compound, space group, system, theory, remark, result
hexagonal La2O3, P-3m1, "F on O's site next to Ge on La's site, charge 0, on the O site with 4 La at 2.37 to 2.45 Å, atom: Ge with 3 O at 1.91 to 2.06 Å, part of the defect", r2SCAN, -, net Bader charge on Ge in the ground state 1.23 e
Ge, -, "defect pair of a substitutional S dopant and F at an interstitial site (S_Ge–F_i), using measured cell parameters, net charge -1", r2SCAN, -, "q_Bader(Ge) for one atom 2.4 Å from the defect center (lower of 2 distinct values at this distance) 0.22 e; net Bader charge of one germanium atom located 2.4 Å from the center of the defect, for the higher-valued of 2 kinds of site there 0.53 e; mean Bader charge on 2 Ge atoms at 2.8 Å from the defect centre 0.30 e; Ge Bader charge (one atom, 3.5 Å from the defect center) 0.05 e; mean Bader charge on 2 Ge atoms at 3.8 Å from the defect centre 0.00 e; mean Bader charge on 2 Ge atoms at 3.9 Å from the defect centre 0.01 e"
wurtzite AlN, P63mc, "B on Al's site next to Ge on Al's site, charge +1, atom: Ge with 4 N at 1.86 to 1.91 Å, part of the defect", r2SCAN, -, net Bader charge on Ge in the ground state 2.00 e
RhSi, Pnma, "added Ge atom, occupying a Si site after displacing its Si atom", r2SCAN, -, Ge Bader charge 0.27 e; local magnetic moment on Ge 0 μ_B; relaxation volume 17.9 Å3; minimum Ge-Si distance 2.39 Å; minimum Ge-Rh distance 2.40 Å
Ti2AlC, P6_3/mmc, Ge incorporated on the Al sublattice (Ge_Al), r2SCAN, -, Ge Bader charge -1.38 e; local magnetic moment on Ge 0 μ_B; relaxation volume -2.4 Å3; minimum Ge-Ti distance 2.86 Å; minimum Ge-Al distance 3.11 Å
TiB2, P6/mmm, Ge migration by the interstitial mechanism, r2SCAN, -, q_Bader(Ge) at the transition state -0.14 e; Ge magnetic moment at the saddle point 0 μ_B; defect relaxation volume in the saddle-point configuration 22.6 Å3; closest Ge-B contact in the saddle-point configuration 1.96 Å; closest Ge-Ti contact in the saddle-point configuration 2.08 Å
ZnSe, -, "Ge incorporated on the Zn sublattice (Ge_Zn), charge +2, atom: Ge with 4 Se at 2.41 Å, part of the defect", r2SCAN, -, net Bader charge on Ge in the ground state 0.99 e
monoclinic ZrO2, -, "defect pair of Ge incorporated on the Zr sublattice and Si incorporated on the Zr sublattice (Ge_Zr–Si_Zr), charge -2, atom: Ge with 3 O at 1.89 to 2.32 Å, part of the defect", r2SCAN, -, net Bader charge on Ge in the ground state 1.41 e
α-quartz SiO2, P3221, "Ge on Si's site next to interstitial Cu, charge +1, atom: Ge with 4 O at 1.71 to 1.79 Å, part of the defect", r2SCAN, -, net Bader charge on Ge in the ground state 2.57 e
"Si0.5Ge0.5(100)-(2×1), with one Cl on each dimer atom", -, "surface Ge atom (bonded to H and 3 Si; 2.0 Å below the adsorbate-free surface's top heavy atom) beside reacted SiH3(NiPr2) (split into C6H16ClNSi (with Cl from the slab, with no bond to the surface) and H (on Ge)), coverage 0.82 per nm²", r2SCAN on r2SCAN+rVV10 geometries, one random arrangement of the alloy; other products may be lower, "Ge Bader charge (ground state) 0.08 e; net Bader charge of the core-ionized germanium atom, core-hole charge included -0.55 e"
4H-SiC, P63mc, "Be on Si's site next to Ge on Si's site, 4H polytype, charge -2, on the Si site with 4 C at 1.89 to 1.90 Å, atom: Ge with 4 C at 1.91 to 1.98 Å, part of the defect", r2SCAN, -, net Bader charge on Ge in the ground state 1.49 e
Ge interstitial in a-Ta3N5, -, "charge state q = +4, arithmetic mean over cells", r2SCAN, a learned potential made the glass, "Ge Bader charge, transition-state configuration of migration 1.88 e; transition-state total magnetic moment for migration 0.0 μ_B; closest-atom distance from Ge in the transition-state configuration for migration 1.77 Å; network deformation energy of the glass in the activated state of the diffusion hop 5.53 eV"
β-Si3N4, -, "defect pair of Ge incorporated on the Si sublattice and Ti incorporated on the Si sublattice (Ge_Si–Ti_Si), charge 0, atom: Ge with 4 N at 1.82 to 1.83 Å, part of the defect", r2SCAN, -, net Bader charge on Ge in the ground state 2.19 e
Ti2CN, I4_1/amd, "added Ge atom, ordered alloy, substitutional on the N sublattice via kick-out of the host N", r2SCAN, -, Ge Bader charge -0.51 e; local magnetic moment on Ge 0 μ_B; relaxation volume 21.9 Å3; minimum Ge-C distance 1.85 Å; minimum Ge-Ti distance 2.33 Å
Ir, Fm-3m, "cleavage through a sheet of Ge on Ir sites in the (111) plane, 3.91 Ge per nm² or 1 per 4 primitive cells of the plane, neutral cell, cut between atomic planes 2.22 Å apart, with Ge in the crystal before cleaving", r2SCAN, -, Ge Bader charge 0.81 e; minimum Ge-Ir distance 2.72 Å; expansion perpendicular to the sheet 0.02 Å
extra Ge atom in porous organosilicate glass (SiCOH) with two methyl groups to three Si, -, "for q = +2, averaged over cells with only the lowest-energy site of each counted", r2SCAN, the glass is a bond-switching model, net Bader charge of Ge 1.33 e; total magnetization 0.0 μ_B